compound; space group; method; remark; ω_max(Γ) [cm⁻¹]
BaTiN2; P4/nmm, No. 129; GGA-PBEsol; without LO-TO splitting; 787